r²SCAN predicts that Cd on Zr's site in monoclinic ZrO2 [P21/c] has a Bader charge of the Cd atom in charge state 0 of 1.36 e and a Bader charge of the Cd atom in charge state -2 of 1.37 e.

r²SCAN+rVV10 predicts that a Cd dopant on a Sn site in α-SnO [P4/nmm, No. 129] (remark: this charge state isn't settled) has a Bader charge of the Cd atom in charge state 0 of 0.96 e.